[HISS] V_O in a-InGaZnO4 (cooling rate 3 K/ps), Fermi level at the conduction band minimum (CBM), statistics over 31 possible electron trap sites (remark: a learned potential made the glass; not checked against measurements): site fraction with stable q = 0 = 71 %, site fraction with stable q = +2 = 29 %
[HISS] V_O in amorphous In-Ga-Zn-O (In:Ga:Zn = 1:4:1 at. ratio), Fermi level at the conduction band minimum (CBM), statistics over 32 possible electron trap sites (remark: a learned potential made the glass; not checked against measurements): site fraction with stable q = 0 = 88 %, site fraction with stable q = +2 = 12 %